Crystal & Symmetry & Case & Method & Average nearest-neighbor distance [Å] & Distance between the top and bottom atomic planes of the slab [Å] & Shortest interatomic distance [Å] \\
\hline
InScO3 & C2/m & (001) surface, 6.6 Å film & PBE & 2.118 & 4.441 & 2.064 \\
(001)-oriented B20 NiSi surface & No. 198 & 8.9 Å thick layer & PBEsol & 2.309 & 7.635 & 2.254 \\